First-principles data

- orthorhombic AsC$_2$Cl$_4$N$_3$ [Cmcm]: rVV10 G$_{Hill}$ 4.36 GPa, Young's modulus (Voigt–Reuss–Hill average) 11.86 GPa, isotropic Poisson ratio (VRH) 0.359